| Formula | System | Method | Remark | Result |
|---|---|---|---|---|
| polar orthorhombic HfO2 (space group Pca2_1) with 12.5% of the cations replaced by Y and 6.25% by W | σ = 0, Hf26Y4W2O64 SQS (one configuration), monodomain, direction 1 = longest axis, direction 3 = +P defined from the fluorite structure | HSE06 | not checked against measurements | piezoelectric stress coefficient e33 -1.57 C/m²; piezoelectric stress coefficient e31 -2.46 C/m²; piezoelectric stress coefficient e32 -1.53 C/m²; piezoelectric stress coefficient e15 -0.42 C/m²; piezoelectric stress coefficient e24 0.40 C/m² |
| Ga-Gd co-doped wurtzite AlN with 4.17% Ga and 4.17% Gd on the cation sites | zero stress, single Al44Ga2Gd2N48 SQS, monodomain state | r2SCAN+rVV10 | not checked against measurements | piezoelectric stress coefficient e33 1.50 C/m²; piezoelectric stress coefficient e31 -0.59 C/m²; piezoelectric stress coefficient e15 -0.35 C/m²; e31,f -1.06 C/m² |
| HfO2:Ho (Pca2₁, 12.5% cation-site substitution, 3.12% of O sites vacant for charge balance) | σ = 0, Hf28Ho4O62 SQS (one configuration), monodomain, direction 1 = longest axis, direction 3 = +P defined from the fluorite structure | LDA | not checked against measurements | piezoelectric stress coefficient e33 -0.80 C/m²; piezoelectric stress coefficient e31 0.27 C/m²; piezoelectric stress coefficient e32 -0.98 C/m²; piezoelectric stress coefficient e15 0.33 C/m²; piezoelectric stress coefficient e24 0.79 C/m² |
| polar orthorhombic (Pca21) Hf0.5Zr0.5O2 with Al on 3.12% of the cation sites, Gd on 3.12% of the cation sites and compensating vacancies on 1.56% of the O sites | stress-free, one quasi-random Hf15Zr15AlGdO63 cell, single domain, axis 1 the long one and 3 along the polarization as counted from fluorite | r2SCAN | not checked against measurements | piezoelectric stress coefficient e33 -1.39 C/m²; piezoelectric stress coefficient e31 -1.90 C/m²; piezoelectric stress coefficient e32 -1.56 C/m²; piezoelectric stress coefficient e15 -0.25 C/m²; piezoelectric stress coefficient e24 0.76 C/m² |